DFT results

SrMg2SnSi (space group I4mm), Ga_Sn, site fraction 1/5 by GGA-PBEsol => density of states within about 0.4 eV of the Fermi level 0.362 states/eV per atom
Y6GaSn2 (space group P-62m), (10-10) surface, 7.1 Å thick film by GGA-PBEsol => surface energy 1.18 J/m2
SnGeSe3 (space group P-31m), Al_Sn, site fraction 1/6 by r2SCAN+rVV10 => lattice constant a 6.623 Å, lattice constant c 6.790 Å, mean distance from the doped site to its 6 nearest neighbours 2.622 Å, change in volume per atom -0.907 %
Ni3In7 (space group Im-3m), Mg_In (4-fold site), site fraction 1/28 by HSEsol => density of states within about 0.4 eV of the Fermi level 0.225 states/eV per atom